First-principles data

Compound  Symmetry  System  Functional  a-axis lattice constant [Å]  b-axis lattice constant [Å]  c [Å]  Density [g/cm³]  Mean NN distance [Å]
Pb3GeO4  Cm, no. 8  at a pressure of 3 GPa  rev-vdW-DF2  4.952  4.862  11.10  9.429  2.127